## Ti2RuIr (space group Fm-3m), 99Ru Mössbauer spectrum
DFT (r2SCAN) results
Ru isomer shift relative to Ru metal: -0.10 mm/s
eQV_zz(Ru): 0.00 mm/s

## SnRh₅P (space group P4/mmm)
DFT (r2SCAN) results
interband ε_2 at 3 eV: 15
interband ε_2 at 5 eV: 6.8

## Fe₄P₃O₁₂ (space group Cc)
r²SCAN+U shifted to the HSE06 gap results
n_∞: 1.83
high-frequency dielectric constant: 3.35
RI at 589 nm: 1.83
Δn(λ → ∞): 0.089
birefringence (λ = 589 nm): 0.107
photon energy hν at the 1 per micron onset of direct absorption: 1.31 eV

## C₁₂H₈N₂O₄Zn (space group Fdd2)
DFT (r2SCAN) results
r2SCAN band gap without spin-orbit coupling: 3.37 eV

## SnIn₂Mg₅ (space group I4/mmm)
DFT (r2SCAN) results
Sn 5p electron count per atom (filled states): 4.1
barycentre of the filled part of the Sn 5p band referenced to the Fermi energy: -2.86 eV

## Rb₂HPO₄·2H₂O (space group P2₁/c)
DFT (r2SCAN) results
energy separation between the two highest valence bands: 0.00 eV

## C₁₅H₁₃ClN₂O₂ (space group P1̄)
r²SCAN with spin–orbit coupling results
spin splitting ΔE_VB: 0.00 meV
valence-band spin-splitting coefficient α: 0.00 eV Å
conduction-band spin splitting: 0.00 meV
coefficient α of the linear-in-k spin splitting in the conduction band: 0.00 eV Å

## CsBO2 (space group R-3c)
hybrid DFT (HSE06) results
computed E_g^dir: 5.51 eV
computed band gap in the presence of spin-orbit coupling: 5.50 eV

## GaTiSc₂C (space group P4/mmm)
DFT (r2SCAN) results
visible transmittance T_vis at a film thickness of 10 nm: 18 %
hyperbolic bandwidth: 0.00 eV
mean imaginary part of the interband dielectric function from 800 to 2500 nm: 8.0

## Ba2Pd4In3Sb (space group P-4m2)
DFT (r2SCAN) results
unscreened Drude ħω_p: 3.79 eV
minimum unscreened plasma energy over polarizations: 2.24 eV
first (lowest) plasmon energy: 10.27 eV
plasmonic quality factor −ε_1/ε_2 at 633 nm: 1.1
absorptance averaged over the solar spectrum in the opaque limit: 36 %
visible transmittance T_vis at a film thickness of 10 nm: 43 %

## Ir₂Zr₃ (space group P3̄m1)
DFT (r2SCAN) results
nearest-neighbour Zr–Ir distance: 2.77 Å

## Y₃Te₂Se₂ (space group C2/m)
r²SCAN+rVV10 results
remark: metallic, and in good metals electrons carry most of the heat
bulk modulus divided by modulus of rigidity: 1.63
v_l: 4.08 km/s
v_t: 2.37 km/s
average sound velocity: 2.63 km/s
T_D: 254 K
minimum lattice contribution to the thermal conductivity: 0.52 W m-1 K-1